Calculated properties

Crystal; System; Theory; Remark; Result
a-SiO2; one Ne atom; r2SCAN+rVV10; a learned potential made the glass; "barrier to permeation (highest point of the easiest path through the glass, relative to the free gas, median over 5 cells) 0.24 eV; barrier to permeation with zero-point energy (highest point of the easiest path through the glass, relative to the free gas, median over 5 cells) 0.27 eV; barrier to diffusion (highest point of the easiest path through the glass, relative to the lowest site, median over 5 cells) 0.40 eV; barrier to diffusion with zero-point energy (highest point of the easiest path through the glass, relative to the lowest site, median over 5 cells) 0.42 eV"
a-GeS2; one He atom, at one cell's bottleneck, centred 2.49 Å from the nearest atom of the undisturbed glass, closest contact He to S 2.69 Å; rev-vdW-DF2 on r2SCAN+rVV10 geometries; "not checked against measurements; a learned potential made the glass"; "barrier to permeation (highest point of the easiest path through the glass, relative to the free gas) 0.27 eV; barrier to diffusion (highest point of the easiest path through the glass, relative to the lowest site) 0.31 eV"
P2O5-SiO2 glass with an atomic ratio Si:P of 8:1 (model composition Si32P4O74); one Xe atom, at one cell's bottleneck, in a ring of 11 Si, 1 P and 12 O atoms, centred 2.09 Å from the nearest atom of the undisturbed glass, closest contact Xe to O 2.76 Å; rev-vdW-DF2 on r2SCAN+rVV10 geometries; "not checked against measurements; the glass is a bond-switching model"; "barrier to permeation (highest point of the easiest path through the glass, relative to the free gas) 2.12 eV; barrier to diffusion (highest point of the easiest path through the glass, relative to the lowest site) 2.40 eV"
amorphous SiN:H containing 20 at.% hydrogen (modeled as Si44N62H26); one Kr atom; r2SCAN on r2SCAN+rVV10 geometries; "not checked against measurements; the glass is a bond-switching model"; "barrier to permeation (highest point of the easiest path through the glass, relative to the free gas, median over 5 cells) 4.59 eV; barrier to diffusion (highest point of the easiest path through the glass, relative to the lowest site, median over 5 cells) 3.53 eV"
a-Si4O5N2; one triplet O2 molecule, at one cell's bottleneck, in a ring of 8 Si, 3 N and 5 O atoms, centred 1.96 Å from the nearest atom of the undisturbed glass, closest contact O to O 2.42 Å; PBE0-D3(BJ) on r2SCAN+rVV10 geometries; "not checked against measurements; a learned potential made the glass; the search can miss sites where the gas takes an electron or reacts"; "barrier to permeation (highest point of the easiest path through the glass, relative to the free gas) 0.92 eV; barrier to diffusion (highest point of the easiest path through the glass, relative to the lowest site) 1.00 eV"
a-ZrSiO4; one He atom, at one cell's bottleneck, in a ring of 2 Zr, 4 Si and 6 O atoms, centred 1.8 Å from the nearest atom of the undisturbed glass, closest contact He to O 2.10 Å; rev-vdW-DF2 on r2SCAN+rVV10 geometries; "the same calculation in r2SCAN+rVV10 missed its lab check on average over such films; a learned potential made the glass"; "barrier to permeation (highest point of the easiest path through the glass, relative to the free gas) 1.07 eV; barrier to diffusion (highest point of the easiest path through the glass, relative to the lowest site) 1.01 eV"
a-HfAl2O5; one H2O molecule, at one cell's bottleneck, centred 1.72 Å from the nearest atom of the undisturbed glass, closest contact H to O 1.45 Å; r2SCAN on r2SCAN+rVV10 geometries; "not checked against measurements; a learned potential made the glass; bonds of the glass change; for the intact gas, which may also react with the glass; the gas reacts beyond the saddle"; "barrier to permeation (highest point of the easiest path through the glass, relative to the free gas) 2.20 eV; barrier to diffusion (highest point of the easiest path through the glass, relative to the lowest site) 2.97 eV"
a-Ga2O3; one H2 molecule; rev-vdW-DF2 on r2SCAN+rVV10 geometries; "not checked against measurements; a learned potential made the glass; for the intact gas, which may also react with the glass"; barrier to permeation (highest point of the easiest path through the glass, relative to the free gas, median over 5 cells) 1.83 eV
hydrogenated amorphous carbon (a-C:H) with 36% H (modelled as C96H54); one NO molecule, at one cell's bottleneck, centred 1.56 Å from the nearest atom of the undisturbed glass, closest contact N to H 1.91 Å; rev-vdW-DF2 on r2SCAN+rVV10 geometries; "not checked against measurements; the glass is a bond-switching model; the search can miss sites where the gas takes an electron or reacts; the gas reacts beyond the saddle"; "barrier to permeation (highest point of the easiest path through the glass, relative to the free gas) 1.27 eV; barrier to diffusion (highest point of the easiest path through the glass, relative to the lowest site) 1.36 eV"
borophosphosilicate glass with three B and two P to 14 Si (modelled as Si28B6P4O75); one H2O molecule, at one cell's bottleneck, in a ring of 7 Si, 1 B, 3 P and 11 O atoms, centred 2.12 Å from the nearest atom of the undisturbed glass, closest contact H to O 1.80 Å; r2SCAN+rVV10; "not checked against measurements; the glass is a bond-switching model"; "barrier to permeation (highest point of the easiest path through the glass, relative to the free gas) -0.14 eV; barrier to diffusion (highest point of the easiest path through the glass, relative to the lowest site) 0.90 eV; zero-point correction to the barrier to permeation 0.11 eV"
amorphous Si40O70 cell representing SiOₓ at x = 1.75; one H2 molecule, at one cell's bottleneck, in a ring of 8 Si and 7 O atoms, centred 2.58 Å from the nearest atom of the undisturbed glass, closest contact H to O 2.63 Å; r2SCAN+rVV10; "not checked against measurements; the glass is a bond-switching model"; "barrier to permeation (highest point of the easiest path through the glass, relative to the free gas) 0.10 eV; barrier to diffusion (highest point of the easiest path through the glass, relative to the lowest site) 0.25 eV; zero-point correction to the barrier to permeation 0.07 eV"
Si27C18O45H54 model of porous organosilicate glass (SiCOH) with two methyls for every three silicon atoms; one Ar atom, at one cell's bottleneck, centred 2.81 Å from the nearest atom of the undisturbed glass, closest contact Ar to H 2.88 Å; PBE0-D3(BJ) on r2SCAN+rVV10 geometries; "not checked against measurements; the glass is a bond-switching model; the top is approximate, as no saddle converged"; "barrier to permeation (highest point of the easiest path through the glass, relative to the free gas) -0.10 eV; barrier to diffusion (highest point of the easiest path through the glass, relative to the lowest site) 0.08 eV"
amorphous Si36F8O68 representing fluorosilicate glass (SiOF) with 7 at.% F; one NO molecule; r2SCAN on r2SCAN+rVV10 geometries; "not checked against measurements; the glass is a bond-switching model; the search can miss sites where the gas takes an electron or reacts; in some cells a lower path may be missing"; "barrier to permeation (highest point of the easiest path through the glass, relative to the free gas, median over 5 cells) 0.56 eV; barrier to diffusion (highest point of the easiest path through the glass, relative to the lowest site, median over 5 cells) 0.67 eV"
amorphous organosilicate dielectric (SiCOH) with a CH2 bridge fraction of 0.25 (model composition Si32C16O48H32); one Ne atom, at one cell's bottleneck, centred 1.85 Å from the nearest atom of the undisturbed glass, closest contact Ne to H 2.07 Å; r2SCAN+rVV10; "not checked against measurements; the glass is a bond-switching model"; "barrier to permeation (highest point of the easiest path through the glass, relative to the free gas) 0.04 eV; barrier to diffusion (highest point of the easiest path through the glass, relative to the lowest site) 0.17 eV; zero-point correction to the barrier to permeation 0.02 eV"
non-crystalline SiOCN with 11 atom % H (represented by Si40O40N18C10H14); one NO molecule, at one cell's bottleneck, in a ring of 10 Si, 2 C, 2 N and 6 O atoms, centred 2.16 Å from the nearest atom of the undisturbed glass, closest contact N to O 2.30 Å; PBE0-D3(BJ) on r2SCAN+rVV10 geometries; "not checked against measurements; the glass is a bond-switching model; the search can miss sites where the gas takes an electron or reacts"; "barrier to permeation (highest point of the easiest path through the glass, relative to the free gas) 0.53 eV; barrier to diffusion (highest point of the easiest path through the glass, relative to the lowest site) 0.86 eV"
hydrogenated amorphous silicon carbonitride (SiCN:H) with 39% H (modelled as Si36N22C28H54); one CH4 molecule, at one cell's bottleneck, centred 2.11 Å from the nearest atom of the undisturbed glass, closest contact H to H 1.95 Å; r2SCAN+rVV10; "not checked against measurements; the glass is a bond-switching model"; "barrier to permeation (highest point of the easiest path through the glass, relative to the free gas) 0.21 eV; barrier to diffusion (highest point of the easiest path through the glass, relative to the lowest site) 0.53 eV; zero-point correction to the barrier to permeation 0.06 eV"
non-crystalline SiBCN with 8 atom % H (represented by Si28B24N54C8H10); one triplet O2 molecule, at one cell's bottleneck, in a ring of 5 Si, 4 B, 1 C and 8 N atoms, centred 1.67 Å from the nearest atom of the undisturbed glass, closest contact O to H 1.85 Å; PBE0-D3(BJ) on r2SCAN+rVV10 geometries; "not checked against measurements; the glass is a bond-switching model; the search can miss sites where the gas takes an electron or reacts; for the intact gas, which may also react with the glass; another electronic state may be lower"; "barrier to permeation (highest point of the easiest path through the glass, relative to the free gas) 0.54 eV; barrier to diffusion (highest point of the easiest path through the glass, relative to the lowest site) 0.79 eV"
a-AlN; one H2 molecule, at one cell's bottleneck, in a ring of 4 Al and 4 N atoms, centred 1.72 Å from the nearest atom of the undisturbed glass, closest contact H to N 1.65 Å; r2SCAN+rVV10; "not checked against measurements; a learned potential made the glass; for the intact gas, which may also react with the glass"; "barrier to permeation (highest point of the easiest path through the glass, relative to the free gas) 2.91 eV; barrier to diffusion (highest point of the easiest path through the glass, relative to the lowest site) 2.26 eV; zero-point correction to the barrier to permeation 0.20 eV"
amorphous carbon-doped silicon oxide (SiCOH) with a methyl/Si molar ratio of unity (represented by Si22C22O33H66); one CH4 molecule; PBE0-D3(BJ) on r2SCAN+rVV10 geometries; "not checked against measurements; the glass is a bond-switching model; in some cells what the saddle joins is unconfirmed, or the top is approximate, as no saddle converged, or the gas only turns or shifts at the saddle, or a lower path may be missing, or one of the path's saddles is unconfirmed, so the barrier may be too low"; "barrier to permeation (highest point of the easiest path through the glass, relative to the free gas, median over 5 cells) 0.29 eV; barrier to diffusion (highest point of the easiest path through the glass, relative to the lowest site, median over 5 cells) 0.56 eV"
a-HfO2; one Kr atom, at one cell's bottleneck, in a ring of 4 Hf and 4 O atoms, centred 1.99 Å from the nearest atom of the undisturbed glass, closest contact Kr to O 2.47 Å; r2SCAN on r2SCAN+rVV10 geometries; "not checked against measurements; a learned potential made the glass; bonds of the glass change; a lower path may be missing"; "barrier to permeation (highest point of the easiest path through the glass, relative to the free gas) 6.33 eV; barrier to diffusion (highest point of the easiest path through the glass, relative to the lowest site) 3.85 eV"
organosilica glass (SiCOH) with Si:CH3 = 3:1 (model composition Si30C10O55H30); one NH3 molecule; PBE0-D3(BJ) on r2SCAN+rVV10 geometries; "not checked against measurements; the glass is a bond-switching model; in some cells what the saddle joins is unconfirmed, or a lower path may be missing, or the top is approximate, as no saddle converged"; "barrier to permeation (highest point of the easiest path through the glass, relative to the free gas, median over 5 cells) 0.32 eV; barrier to diffusion (highest point of the easiest path through the glass, relative to the lowest site, median over 5 cells) 0.77 eV"
SiCO glass without hydrogen (carbon content 9 at.%, represented by Si42C10O64); one HF molecule, at one cell's bottleneck, in a ring of 7 Si and 7 O atoms, centred 2.3 Å from the nearest atom of the undisturbed glass, closest contact H to O 1.57 Å; r2SCAN+rVV10; "not checked against measurements; the glass is a bond-switching model; for the intact gas, which may also react with the glass"; "barrier to permeation (highest point of the easiest path through the glass, relative to the free gas) -0.07 eV; barrier to diffusion (highest point of the easiest path through the glass, relative to the lowest site) 0.46 eV; zero-point correction to the barrier to permeation 0.08 eV"
amorphous sp²-bonded BN; one N2 molecule, at one cell's bottleneck, in a ring of 9 B and 9 N atoms, centred 2.13 Å from the nearest atom of the undisturbed glass, closest contact N to N 2.48 Å; r2SCAN on r2SCAN+rVV10 geometries; "not checked against measurements; the glass is a bond-switching model; for the intact gas, which may also react with the glass"; "barrier to permeation (highest point of the easiest path through the glass, relative to the free gas) 1.49 eV; barrier to diffusion (highest point of the easiest path through the glass, relative to the lowest site) 1.32 eV"
a-Si2N2O; one H2O molecule; r2SCAN+rVV10; "not checked against measurements; a learned potential made the glass; for the intact gas, which may also react with the glass; in some cells the gas reacts beyond the saddle"; "barrier to permeation (highest point of the easiest path through the glass, relative to the free gas, median over 5 cells) 2.70 eV; barrier to permeation with zero-point energy (highest point of the easiest path through the glass, relative to the free gas, median over 5 cells) 2.83 eV; barrier to diffusion (highest point of the easiest path through the glass, relative to the lowest site, median over 5 cells) 3.39 eV; barrier to diffusion with zero-point energy (highest point of the easiest path through the glass, relative to the lowest site, median over 5 cells) 3.40 eV"
hydrogenated amorphous silicon carbide (a-SiC:H, 42 at.% H, Si40C44H60 cell); one HCl molecule, at one cell's bottleneck, in a ring of 9 Si and 9 C atoms, centred 1.59 Å from the nearest atom of the undisturbed glass, closest contact H to H 1.17 Å; r2SCAN on r2SCAN+rVV10 geometries; "not checked against measurements; the glass is a bond-switching model; for the intact gas, which may also react with the glass; a lower path may be missing"; "barrier to permeation (highest point of the easiest path through the glass, relative to the free gas) 2.95 eV; barrier to diffusion (highest point of the easiest path through the glass, relative to the lowest site) 2.82 eV"